First-principles data

crystal & space group & system & method & remark & substitution energy [eV] \\
\hline
orthorhombic BeSiN2 & Pna21 & Nb substituting for Si, 1 in 8 & PBEsol & - & 3.61 \\
antiperovskite Ba3SnO & Pm-3m & Se substituting for O, 1 in 8 & MACE-MPA-0+D3(BJ) (machine-learned potential) & - & 3.64 \\
Ca$_{3}$Pd$_{2}$Au$_{7}$ & C2/m & Sr at the Ca position ($\mathrm{Sr_{Ca}}$) (20-fold site), 1/9 substitution & HSE06 & - & -0.20 \\
AlB$_{2}$P$_{3}$ & P6$_{3}$mc & Si at the B position ($\mathrm{Si_{B}}$) (site 2 of 2), 1/16 substitution & rev-vdW-DF2 & doubtful: it includes the strain energy of another functional's geometry & 1.16 \\
YRuCo2Ga4 & R-3m & Zn substituting for Ga (13-fold site), 1 in 16 & r2SCAN & - & 0.60 \\
MoP & P3m1 & K substituting for Mo, 1 in 18 & LDA & doubtful: it includes the strain energy of another functional's geometry & 5.14 \\
L12 VRh$_{3}$ & - & Hf at the vanadium position ($\mathrm{Hf_{V}}$), 1/8 substitution & HSE06 & - & -1.61 \\
Na$_{3}$AlAs$_{2}$ & Ibam & Se at the As position ($\mathrm{Se_{As}}$), 1/16 substitution & PBEsol & - & -0.40 \\
LaY$_{2}$Ga$_{6}$ & P$\bar{3}$1m & Al at the Ga position ($\mathrm{Al_{Ga}}$), 1/18 substitution & PBEsol & - & 0.38 \\
ZrTi$_{2}$Pt$_{9}$ & P4/mmm & Ta at the Ti position ($\mathrm{Ta_{Ti}}$), 1/4 substitution & HSE06 & doubtful: it includes the strain energy of another functional's geometry & 1.17 \\
SnAs & - & Al substituting for As in a sheet, 1 in 18 & LDA & - & 1.37 \\
ZrTiTe$_{4}$ & P2/m & Bi at the Zr position ($\mathrm{Bi_{Zr}}$), 1/4 substitution & SevenNet-l3i5 (machine-learned potential) & doubtful: it includes the strain energy of another functional's geometry & 2.50 \\
niobium diarsenide & C2/m & Co at the As position ($\mathrm{Co_{As}}$) (8-fold site), 1/24 substitution & MACE-MPA-0 (machine-learned potential) & - & 2.53 \\
LaY$_{5}$N$_{6}$ & C2/m & Sc at the Y position ($\mathrm{Sc_{Y}}$) (site 2 of 3), 1/20 substitution & vdW-DF2 & doubtful: it includes the strain energy of another functional's geometry & 0.27 \\
ScHfN2 & P63/mmc & O substituting for N, 1 in 16 & MACE-MPA-0 (machine-learned potential) & - & -1.83 \\
wolframite-type magnesium wolframate & P2/c & Bi at the W position ($\mathrm{Bi_{W}}$), 1/8 substitution & r²SCAN+D3(BJ) & doubtful: it includes the strain energy of another functional's geometry & 8.39 \\